{"compound": "In6AlAs4Sb3", "space_group": "Cm, monoclinic", "system": "substitutional Sn impurity at the In site (site 3 of 6), 1 out of 18", "method": "PBEsol+D3(BJ)", "theoretical gap between filled and empty levels [eV]": 0.000}
{"compound": "KAsSeO6", "space_group": "P312, trigonal", "system": "neutral O vacancy defect, 27 atoms/cell", "method": "revTPSS", "theoretical widest gap near the Fermi level [eV]": 2.653, "theoretical gap between filled and empty levels [eV]": 2.653}
{"compound": "TaMo2", "space_group": "P-3m1, trigonal", "method": "r2SCAN", "lattice constant a [Å]": 4.518, "lattice constant c [Å]": 5.532}
{"compound": "Hf3RuZn2(110) surface", "space_group": "P4/mmm, tetragonal", "system": "thickness t = 6.9 Å", "method": "PBEsol", "density of states within about 0.2 eV of the Fermi level [states/eV per atom]": 1.021}
{"compound": "Y5PtTe4", "space_group": "I4/mmm, tetragonal", "method": "PET-OMat-S (machine-learned potential)", "energy of formation [eV per atom]": -1.30}
{"compound": "Ti2PdS6", "space_group": "P-1, triclinic", "method": "PET-OMAD-S+D3(BJ) (machine-learned potential)", "volume [Å³ per atom]": 16.8}
{"compound": "Cd2ZnHg5S2Te6", "space_group": "Cm, monoclinic", "method": "r2SCAN", "energy of mixing from CdHg3STe3 and CdZn3STe3 in the Pmm2 structure [meV/atom]": 2.170}
{"compound": "L11 PtCu", "space_group": "R-3m", "system": "Sn substituting for Pt, 6.25% Sn", "method": "PBEsol", "density of states within about 0.4 eV of the Fermi level [states/eV per atom]": 0.507}